Computed values

A (11-20)-oriented surface of trigonal ordered Ga0.5Al0.5As (P3m1) (4.0 Å film) was studied in PBE+D4, where its ionisation energy equals 5.6 eV.

Within r²SCAN, the (10-11) surface of PtCu4 (R-3m) (9.1 Å film) (remark: doubtful: the k-mesh, or the interpolation on it, may be too coarse) is found to have a DOS within ~0.2 eV of EF of 0.369 states/eV per atom.

Si substituting for Ga in CuAu-ordered InGaP2 (P-4m2) (25% Si) was studied in GGA-PBEsol, where its unit cell dimension a equals 4.000 Å, its cell length c equals 5.624 Å, its mean dopant-site bond length (CN = 4) equals 2.318 Å and its relative change in volume per atom equals -0.427 %.

Within GGA-PBEsol, the (11-20) surface of TaP (P-6m2) (11.5 Å film) is found to have a DOS within ~0.2 eV of EF of 0.434 states/eV per atom.

A (11-20)-oriented surface of hexagonal LiBC (P63/mmc) (4.1 Å film) was studied in PBE0@PBE, where its ionisation energy equals 4.4 eV.

A gallium substitutional on zinc (site 3 of 3) in trigonal ordered Mg0.5Zn0.5O (P3m1) (16.7% Ga) was studied in PBEsol+U (remark: doubtful), where its M_tot per cell equals 0.152 μ_B and its highest spin moment of any atom equals 0.043 μ_B.

A (11-20)-oriented surface of hexagonal CoAl (P-6m2) (5.4 Å film) was studied in GGA-PBE, where its magnetization M equals 0.4 Bohr magnetons per atom.

orthorhombic FeTeS (Pmn21) was studied in GGA-PBE, where its lowest optical-branch frequency at the BZ center (negative for an imaginary mode) equals 120.5 cm^-1.

A (110)-oriented surface of fluorite-type SrCl2 (7.3 Å film) was studied in GGA-PBE, where its ionisation energy equals 5.8 eV.

Within optB88-vdW, a 2D slab of monoclinic MoTaSe4 (C2/m) (1 layer) (remark: doubtful: it includes the strain energy of another functional's geometry) is found to have an E_form of -0.6 eV atom⁻¹.

A titanium substitutional on sodium in hexagonal CuNaAs (P63/mmc) (1 in 8) was studied in revPBE (remark: doubtful: it includes the strain energy of another functional's geometry), where its energy of substitution equals -0.8 eV.

Within r²SCAN, a (001) film of TiSi2 (about 7 Å thick) is found to have a WF of 4.5 eV.